Task: estimate the r2SCAN result for oxygen interstitial defect in a-In-Ga-O, In/Ga = 2/1 (at a site where it rests at charge 0 as a peroxide ion, with O bonded to In at 2.12 Å, In at 2.19 Å, and O bonded to In at 2.22 Å, In at 2.25 Å, In at 2.35 Å, Fermi level at the conduction band minimum, against ½O2) (remark: a learned potential made the glass; not checked against measurements, and a related check on crystals missed; a single hole may be bound too weakly; one site in one model).
Answer: formation energy (charge -1) 0.50 eV